* transition-state structure for B diffusing into the Cu(110) slab, 1.8 × 10¹⁴ B atoms/cm², between the preferred adsorption site and the preferred site up to 2.15 Å below the surface: rev-vdW-DF2 (remark: the saddle leads to a state with a displaced host atom) wavenumber ν̃ of the lower of two localised B modes across the path in a static lattice 372 cm⁻¹, higher of the two B vibrational frequencies perpendicular to the path (host atoms fixed) 528 cm⁻¹
* Cl$_2$ adsorbate on Si(111) with a complete Si–Cl termination layer, 0.87 intact molecules per nm²: HSE06-D3//r2SCAN+rVV10 (remark: not checked against measurements) ΔE$_{ads}$ (negative means binding) -0.19 eV
* the reaction Ir(EtCp)(cod)* + O* → Ir(cyclo[CCH2CH2CHCHCH2CH2CH])(EtCp)* + OH* on Ir(111) precovered with 5.0 O per nm², 1.61 nm² cell, cod: 1,5-cyclooctadiene: rev-vdW-DF2 (remark: this method missed its lab check on clean surfaces' barriers; a lower path, on which other bonds change too, may exist; only an estimate, as no saddle converged) E$_{TS}$ − E$_{IS}$, with the reactants adsorbed separately as the initial state 0.99 eV
* lone cesium adatom on suspended monolayer 1H-MoSe$_2$ with one Mo and three of its coordinating Se atoms missing, cut from the upper surface: rev-vdW-DF2 on r2SCAN+rVV10 geometries (remark: the same calculation in r2SCAN+rVV10 missed its lab check) depth of the deepest binding site below the free-atom energy (positive if bound) 2.67 eV, energy at the penetration transition state, referenced to the free atom 1.34 eV, energy relative to an adatom on the pristine sheet at its deepest site -1.20 eV, energy of the penetration transition state referenced to the adatom on the pristine sheet 2.81 eV
* amorphous mixed oxide of indium, gallium and zinc in the atomic proportions 5:1:6, O atom (bonded to 4 Zn; 2.91 Å from the defect) at an O vacancy with one H 2.5 Å away (charge -1; as H on metal; the missing O was bonded to 2 In and 2 Zn; the metals nearest to the vacant site are In at 1.6 Å, In at 1.9 Å, In at 2.5 Å, Zn at 2.5 Å and Zn at 2.8 Å): DFT (r2SCAN) (remark: such values missed their lab check; a learned potential made the glass; it may ionize in a larger cell; metals trap two of the electrons, and in HSE06 such forms are almost never as stable as charge +1; includes a lasting rearrangement of the glass) ¹⁷O quadrupolar coupling constant C_Q -1.27 MHz, electric field gradient asymmetry parameter 0.48
* Rh(cod)Cp adsorbed on Rh(100), cod: 1,5-cyclooctadiene: rev-vdW-DF2 d(C_ads–Rh_surf), shortest 2.16 Å, longest Rh–C bond in the adsorbed species 2.49 Å, length of the longest C-C bond within the adsorbed species 1.54 Å
* Pt/Pt(100), single adatom at a close-packed step: DFT (PBEsol) total-energy difference, adatom at the base of the step minus adatom on the terrace -0.191 eV
* antipolar o-HfO$_2$ (Pbca) with 12.5% Cr cation substitution compensated by 3.12% vacancies on the O sublattice, no applied stress, one SQS realization with cell contents Hf$_{28}$Cr$_4$O$_{62}$: DFT (PBEsol) (remark: not checked against measurements) min(a$_{pc}$, b$_{pc}$, c$_{pc}$) 4.987 Å, intermediate pseudocubic lattice parameter 5.012 Å, max(a$_{pc}$, b$_{pc}$, c$_{pc}$) 5.168 Å